Computed values

Within ωB97X-D3(BJ), gaseous Lu(OH)2⁻ (singlet, anion of: dihydroxolutetium) is found to have a Lu(center)–O(ligand) distance of 2.012 angstrom and an O–Lu–O angle of 122 degrees.
Within ωB97X-D3(BJ), gaseous Lu(OH)2 (name: dihydroxolutetium) is found to have a Lu(center)–O(ligand) distance of 1.968 angstrom and an O–Lu–O angle of 123 degrees.